First-principles data

| Compound | Space group | Case | Functional | Remark | Energy change of the overall reaction per etched atom [eV] |
|---|---|---|---|---|---|
| surface-fluorinated α-Al2O3(0001), 15.3 F nm⁻² | - | reaction Al* + 3 F* + HCOOH(g) → Al vacancy + AlF2(HCOO)(g) + HF(g) at a top Al atom (originally bonded to 3 O and 3 F), 1.37 nm² supercell | RPBE//r2SCAN+rVV10 | r2SCAN+rVV10 missed its lab check on which materials etch | 2.28 |
| fluorinated (10-10)-oriented wurtzite ZnO, fluorine areal density 11.9×10¹⁴ cm⁻² | - | reaction Zn* + 2 F* + 2 NMe3(g) → Zn vacancy + ZnF2(NMe3)2(g) at a top Zn atom (originally bonded to 4 F and 1 O), 1.34 nm² supercell | r2SCAN+rVV10 | not checked against measurements; the surface is metastable, as it has a lower form | 0.54 |
| ZnF2 (110) surface | - | reaction Zn* + 2 F* + Ga(NMe2)3(g) → Zn vacancy + ZnF(NMe2)(g) + GaF(NMe2)2(g) at a top Zn atom (originally bonded to 5 F), 1.65 nm² supercell | ωB97M-V//r2SCAN+rVV10 | r2SCAN+rVV10 missed its lab check on which materials etch | 3.74 |
| InF3 (01-12) surface | - | reaction In* + 3 F* + 2 CO(g) → In vacancy + InF3(CO)2(g) at a top In atom (originally bonded to 6 F), 1.17 nm² supercell | rev-vdW-DF2//r2SCAN+rVV10 | not checked against measurements | 3.48 |
| β-ZrF4(100) | - | reaction Zr* + 4 F* + 3 SiH4(g) → Zr vacancy + ZrH3F(g) + 3 SiH3F(g) at a top Zr atom (originally bonded to 6 F), 1.54 nm² cell | r2SCAN+rVV10 | this method missed its lab check on which materials etch | 7.08 |
| bare rutile SnO2(110) | - | reaction Sn* + 4 HCOOH(g) → Sn vacancy holding 4 H + Sn(HCOO)4(g) at a top Sn atom (originally bonded to 5 O), 1.29 nm² cell | r2SCAN+rVV10 | this method missed its lab check on which materials etch; sensitive to the slab's thickness; the last uptake includes an O atom's return to its site | -2.19 |
| YF3 (010) surface | - | reaction Y* + 3 F* + CH4(g) → Y vacancy + YF2(CH3)(g) + HF(g) at a top Y atom (originally bonded to 8 F), 1.66 nm² supercell | RPBE//r2SCAN+rVV10 | r2SCAN+rVV10 missed its lab check on which materials etch | 6.16 |
| bulk crystalline AlF3 | R-3c | etch reaction AlF3(s) + 3 HI(g) → AlI3(g) + 3 HF(g) | r2SCAN+rVV10 | - | 4.39 |